cubic TiSiO$_4$ in F$\bar{4}$3m, cubic
functional: r2SCAN
mean atomic volume: 20.5 A^3/atom

MoNbTe4 in P-6m2
functional: rev-vdW-DF2
N(E) within ~0.2 eV of E$_F$: 0.582 states/eV per atom

rhombohedral FePt in R$\bar{3}$m, rhombohedral
functional: PBEsol
N(E) within ~0.2 eV of E$_F$: 0.756 states/eV per atom
mean magnitude of the group velocity on the Fermi surface: 4.487 10⁵ m/s
spin polarisation of the electronic states near the Fermi level: -48.81 %
maximum spin magnetic moment on a single atom: 2.831 μ_B
relative energy E$_{rel}$ vs. the CsCl-type polymorph: -85.60 meV/atom
measured: FePt (chemically ordered): ordered moment 2.8 μB (for Fe, neutron diffraction)

rhombohedral Rb$_4$PtPdF$_{12}$ in R$\bar{3}$m, rhombohedral
functional: PET-MAD-S 1.6 (machine-learned potential)
remark: without LO-TO splitting
top zone-centre optical mode: 620 1/cm